Computed values

formula; symmetry; case; functional; remark; A_iso(¹¹⁵In) [MHz]; ¹¹⁵In dipolar hyperfine coupling T (A∥ = A_iso + 2T) [MHz]
monoclinic InGaZnO4; P2/m; silver dopant on a gallium site, Ga and Zn ordered in rows, charge +1, spin 1/2, about Cs symmetry, nucleus: In with 6 O at 2.13 to 2.23 Å, 4.86 Å from the atom with the most spin, mean of 2 alike; PBEsol on HSE06 geometries; the isotropic part lacks core polarization; -5.77; 0.30